Simulation summary

Within r²SCAN, a neutral Pd-on-Ca antisite (16-fold site) in Ca3Pd7Ag2 (C2/m) (36-atom cell) is found to have a density of states N(E) averaged over approximately E_F ± 0.4 eV of 0.488 states/eV per atom.